crystal & case & theory & remark & C_Q (e²qQ/h) of ¹¹⁵In [MHz] \\
\hline
a-InGaZnO4 at a low density of 5.24 g/cm³ & In atom (bonded to 5 O at 2.07 to 2.35 Å), defect-free, quenched sample 3 & r²SCAN with semicore states & such values missed their lab check, which had only other elements; a learned potential made the glass & -219 \\